Calculated properties

Calculations on the gas-phase dissociative electron attachment e⁻ + HfCp2H2 → HfCp2H⁻ + H with ωB97M-V//ωB97X-D3(BJ) (remark: not checked against measurements; a ground state's spin is unsure) yield a thermodynamic threshold energy at 0 K of 3.06 eV. Calculations on the Σ3 (111̄)_1/(1̄1̄5)_2 ATGB (rotation axis [11̄0]) in diamond-cubic C with r2SCAN meta-GGA (remark: not checked against measurements; a lower structure may exist; the boundary was relaxed in a higher electronic state) yield a work of separation of 7.33 J/m^2. Calculations on the reaction NH2NH* → NH2N* + H* on Mo(111) with rev-vdW-DF2 yield a nitrogen-hydrogen distance in the activated complex (bond being broken) of 1.26 angstrom, an imaginary frequency of the transition state (magnitude, rigid slab) of 949 1/cm, a net atomic Bader charges summed over the adsorbate in the transition state of -0.83 e and a ΔZPE‡ (forward) of -0.21 eV. Calculations on the (0001) intrinsic stacking fault with ...ABABCACA... stacking in aluminum nitride (P6₃mc) (ε_⊥ = −3% (tension positive), energies as enthalpies at the resulting constant normal stress) with PBEsol on r2SCAN geometries (remark: not checked against measurements) yield a planar fault energy of 305 mJ/m². With r2SCAN meta-GGA, we obtain for an O atom (bonded to 2 In and 2 Ga; 2.65 Å from the defect) at an O vacancy holding two H (charge 0; as two H on metals; the missing O was bonded to 2 In and 2 Ga; nearest metals Ga at 1.8 Å, In at 2.1 Å, Ga at 2.4 Å, In at 2.5 Å and In at 3.6 Å) in amorphous InGaZnO4 (cooled at 270 K/ps) (remark: such values missed their lab check; a learned potential made the glass) a ¹⁷O quadrupolar coupling constant C_Q of 4.46 MHz and an asymmetry parameter of the nuclear quadrupole interaction of 0.48. With r2SCAN+rVV10, we obtain for the ligand transfer O* + Hacac → O-H* + acac*, which hands acac to a top Ti atom (originally bonded to 5 O) on bare rutile-phase TiO₂(110) slab (cell area 1.15 nm²) (remark: sensitive to the slab's thickness) a Bader charge on the reacting Ti atom in the transition state of 2.38 e and a Bader charge on the reacting H atom in the transition state of 0.67 e. With r2SCAN+rVV10, we obtain for a Hf atom (in Cl3Hf; bonded to 3 Cl, and to 3 O of the surface) of the adsorbed product of the step O-H* + HfCl4 → O-HfCl3* + HCl on hydroxylated monoclinic ZrO2(001), with 7.5 bridging OH per nm² (coverage 0.93 per nm²) (remark: the product may have lower forms) a minimum Hf–Cl bond length of 2.39 angstrom, a longest Hf–Cl bond length of 2.43 angstrom, a shortest Hf–O bond length to the surface of 2.09 angstrom, a longest Hf–O bond length to the surface of 2.14 angstrom and a height z (z = 0 at the top heavy atom of the adsorbate-free surface) of 1.1 angstrom. Calculations on a two-atom system of uncharged Ne and V in free space (most stable electronic state found, E = 0 for the dissociated atoms) with scalar-relativistic PBE0 (remark: not checked against measurements) yield a pair potential V(r) at r = 0.9 Å of 69.20 eV, a pair potential V(r) at r = 1 Å of 46.36 eV, a pair potential V(r) at r = 1.1 Å of 30.30 eV, a pair potential V(r) at r = 1.2 Å of 19.39 eV, a pair potential V(r) at r = 1.3 Å of 12.33 eV and a pair potential V(r) at r = 1.4 Å of 7.896 eV. With DFT-LDA, we obtain for a 3-layer stack of WS2 in AbA BaB AbA stacking (sites lettered from the bottom, anions in capitals) (remark: not checked against measurements; the LDA lacks long-range dispersion) an interlayer E_bind (per interface) of 12.70 meV Å⁻². Calculations on the band of the O-C stretch of CH3 bonded to O (mixed with the Si-O stretch of O bonded to C and Si; skeletal bend at Si bonded to four O; 8 modes per cell) on α-cristobalite SiO2(101) with 4.9 OCH3 per nm² (1.6 nm² cell) with rev-vdW-DF2 yield a mean bond distance of the stretching bonds of 1.433 angstrom. Calculations on the reaction Sc(acac)2* + F* + Hacac(g) → Sc(acac)3* + HF(g) at a top Sc atom (originally bonded to 6 F) on ScF₃(100) surface at a six-coordinate site (cell area 1.62 nm²) with HSE06-D3(BJ)//r2SCAN+rVV10 (remark: not checked against measurements; a state may be metastable; crowded by its periodic images) yield a ligand uptake energy (negative = exothermic) of 1.18 eV. Calculations on diffusion of interstitial B in tungsten (Im3̄m) with r2SCAN+rVV10 on rescaled r2SCAN geometries (remark: the same calculation in r2SCAN missed its lab check on diffusivities) yield a migration barrier for 3D diffusion without ZPE correction of 1.73 eV and an E_m for 3D diffusion (incl. r2SCAN ZPE) of 1.69 eV. Calculations on P substituting for O (P_O) in o-hafnium oxide (Pca2₁) (site 4a, first shell 3 × Hf and 1 × O at 2.21 Å on average, μ_i = μ_i(elemental)) with HSE06 hybrid DFT (remark: not checked against measurements) yield a formation energy with the Fermi level at midgap of 8.25 eV, an energetically most favorable charge state, Fermi level halfway between VBM and CBM of 1 e, an energy of formation for net charge +3 with the electron chemical potential at the VBM of -0.46 eV, an energy of formation for net charge +1 with the electron chemical potential at the VBM of 5.21 eV and an energy of formation for net charge -1 with the electron chemical potential at the VBM of 11.86 eV. With ωB97M-V//ωB97X-D3(BJ), we obtain for gaseous MoOCl2I a spin multiplicity M of the ground electronic state of 2. Calculations on the aqueous cleavage of the Si-C bond of Si(OSiH3)3-CH3 (a cluster model of a low-k organosilicate) by OH⁻ (3 further explicit waters, etchant at 1 mol/L, associative path) with LC-ωPBE-D3(BJ)/SMD//B3LYP-D4 (remark: this method missed its lab check) yield a G(reactant complex) − G(separated reactants) at 25 °C of 40.1 kJ mol⁻¹, a G_rel of the 1st TS (forming Si–O bond, 25 °C, zero at separated reactants) of 69.3 kJ mol⁻¹, a ΔG(INT) vs. separated reactants (adduct, 25 °C) of 30.2 kJ mol⁻¹, a G(TS2) − ΣG(isolated reactants) for Si–C bond breaking with H transfer at 25 °C of 149.8 kJ mol⁻¹ and a G_rel of the product complex (25 °C, reference: infinitely separated reactants) of -98.8 kJ mol⁻¹. With r2SCAN on r2SCAN+rVV10 geometries, we obtain for Al-site B paired with Al-site Sc at the (112̄0) 180° domain boundary in AlN (wurtzite) (armchair polarity inversion boundary, defect pair with q = 0 at (0.333, 0.667, 0) and (-0.667, -0.333, 0) in nonpolar parent coordinates, areal pair density 1/(107 Å²), migrating boundary held planar) (remark: not checked against measurements) a ΔE_barrier for the DW to pass the defect, overall, easier direction of 2.304 eV, an overall migration barrier of the domain wall past the defect in the harder direction of 2.304 eV and a DW migration barrier, defect-free, same wall area of 2.048 eV.